We ran r²SCAN on a tungsten atom occupying a molybdenum lattice site in double perovskite Ba₂CoMoO₆ (1 out of 4) (remark: doubtful: the cells may differ in a second way, such as a distortion that only some of them made, so their differences needn't come from the stated change) and found that its unit-cell edge length a is 8.073 Å, its mean distance between the dopant and its 6 nearest neighbours is 1.929 Å and its relative change in volume per atom is 0.612 %.

When La5GaAl2 (I4/mcm) is calculated with SOGGA, the density of states within about 0.4 eV of the Fermi energy is 1.130 states/eV per atom.

We ran PET-OMat-S (machine-learned potential) on the (10-11) surface of SrMn2F6 (P-31m) (3.5 Å film) and found that its surface energy σ is 0.44 J/m².

When Ge₂₃Se (No. 1) (dopants far apart) is calculated with rev-vdW-DF2 (remark: doubtful: it includes the strain energy of another functional's geometry), the defect–defect interaction energy (negative if attractive) is -0.261 eV.

When Ga₅Al₃P₃As₅ (No. 156) is calculated with r²SCAN, the unit-cell edge length a is 3.943 Å and the lattice parameter c is 25.99 Å.

When BaIrP (No. 64) is calculated with PET-MAD-S 1.6 (machine-learned potential), the ΔEf is -1.12 eV/atom.

When neutral hafnium on the tantalum site in HfTaB₄ (No. 191) (supercell size: 54 atoms, reference: pure elements) is calculated with LDA (remark: doubtful: it includes the strain energy of another functional's geometry), the defect formation energy is -1.24 eV.

When a platinum atom occupying an iridium lattice site (next to 6 Al, 2 Ir and 3 Ta) in TaIrAl (No. 189) (1 out of 9) is calculated with r²SCAN, the unit-cell edge length a is 7.447 Å, the lattice parameter c is 2.916 Å, the mean distance between the dopant and its 11 nearest neighbours is 2.716 Å and the relative change in volume per atom is 0.237 %.

We ran r²SCAN on VIr2Zn (P4/mmm) and found that its unit-cell edge length a is 2.822 Å and its lattice parameter c is 6.873 Å.

We ran PBEsol on ScTi₂PtN (No. 140) and found that its ΔEf is -1.38 eV/atom.

We ran BLYP on a platinum atom occupying a cobalt lattice site (next to 4 Co, 4 Ru and 4 Ta) in Ta₂Ru₃Co₃ (No. 115) (1 out of 12) and found that its density of states within about 0.4 eV of the Fermi energy is 1.076 states/eV per atom.

We ran HSE06 on a neutral indium monovacancy (site 3 of 4) in CaLa₂In₉ (No. 123) (24-atom simulation cell) and found that its density of states within about 0.4 eV of the Fermi energy is 0.428 states/eV per atom.

When Na₂SrCoO₄ (No. 82) is calculated with PET-OMat-S+D3(BJ) (machine-learned potential), the elastic tensor component C44 is 14.76 GPa, the Poisson's ratio (Hill) is 0.322, the longitudinal wave velocity of the polycrystalline aggregate is 5.234 km s⁻¹, the transverse elastic wave velocity in the polycrystal is 2.683 km s⁻¹ and the Debye temperature derived from elastic moduli is 378.3 K.

We ran HSE06 on the SrGeF₆ (110) surface (No. 225) (slab thickness = 5.9 Å) and found that its calculated energy band gap is 7.55 eV.

When Mg₂SeS (No. 115) is calculated with SCAN, the mean atomic volume is 24.3 Å³ per atom.

We ran r²SCAN on TiNbSi₄ (No. 22) and found that its unit-cell edge length a is 4.800 Å, its lattice constant b is 8.316 Å, its lattice parameter c is 8.589 Å, its ρ_calc is 4.904 g/cm3, its ⟨dNN⟩ is 2.537 Å and its mean separation ⟨d⟩ between titanium and its 14 closest neighbors is 2.843 Å.

When a neutral silver monovacancy in YAgSeTe (No. 35) (supercell size: 32 atoms, reference: pure elements) is calculated with N12 (remark: doubtful: it includes the strain energy of another functional's geometry), the defect formation energy is 0.71 eV.

We ran PET-OMat-S (machine-learned potential) on V₂MnSi₆ (No. 21) and found that its mean atomic volume is 12.3 Å³ per atom.

When neutral indium on the yttrium site in YSc₂In₃N₆ (No. 99) (supercell size: 48 atoms, reference: pure elements) is calculated with r2SCAN+D3(BJ)-ATM, the defect formation energy is 3.88 eV.

When Ga substituting for Ge in ScAgGe (P-6m2) (1 in 12) is calculated with SG4 (remark: doubtful: it includes the strain energy of another functional's geometry), the substitutional energy is 0.09 eV.

When neutral silicon on the platinum site in CoPtSi (No. 216) (24-atom simulation cell) is calculated with r²SCAN, the density of states within about 0.4 eV of the Fermi energy is 0.391 states/eV per atom.

When a neutral carbon monovacancy (site 1 of 2) in Ti₅C₄O (No. 166) (40-atom simulation cell) is calculated with r²SCAN, the mean radial shift ⟨Δr⟩ of the defect's first neighbours (negative if inward) is 0.073 Å and the largest atomic shift in the host crystal is 0.091 Å.

We ran HSE06 on the TiPt₂CuAl₂ (110) surface (No. 10) (slab thickness = 7.5 Å) and found that its density of states within about 0.2 eV of the Fermi energy is 0.449 states/eV per atom.

When the (001) surface of Zr2MoGe6 (C222) (20.6 Å film) is calculated with r2SCAN+SOC (remark: doubtful: it includes the strain energy of another functional's geometry), the surface energy σ is 1.48 J/m².

We ran LDA on the Ti₄InSnC₂ (11-20) surface (No. 187) (slab thickness = 6.2 Å) and found that its density of states within about 0.2 eV of the Fermi energy is 0.841 states/eV per atom.

We ran SCAN+rVV10 on Pd₂NiSb₆ (No. 162) (remark: doubtful: it includes the strain energy of another functional's geometry) and found that its ΔEf is -0.27 eV/atom.

When a neutral tellurium monovacancy (next to 4 Cd) in Mg₂Cd₂ZnTe₅ (No. 119) (supercell size: 50 atoms, reference: pure elements) is calculated with vdW-DF-C09 (remark: doubtful: it includes the strain energy of another functional's geometry), the defect formation energy is 2.56 eV.

When S substituting for Se in BeSe (P-3m1) (1 in 18) is calculated with rMS-RPBEl (remark: doubtful: it includes the strain energy of another functional's geometry), the substitutional energy is -0.42 eV.

We ran HSE06 on the NbCu₂ (100) surface (No. 139) (slab thickness = 6.8 Å) and found that its work function is 4.17 eV.

We ran r2SCAN+rVV10 on Ga₂Al₂BAs₅ (No. 160) and found that its calculated energy band gap is 0.41 eV.

We ran HISS on a sheet of Mo₂SSe₂Te (No. 8) (thickness of 2 layers) (remark: doubtful) and found that its electron effective mass m* is 0.53 mₑ.

When a zirconium atom occupying a bismuth lattice site (site 1 of 3) in Sc₂Bi₃SbTe₉ (No. 8) (16.7% Zr-doped) is calculated with r2SCAN+D3(BJ), the unit-cell edge length a is 20.84 Å, the lattice constant b is 4.260 Å, the lattice parameter c is 14.33 Å, the mean distance between the dopant and its 6 nearest neighbours is 2.978 Å and the relative change in volume per atom is -0.863 %.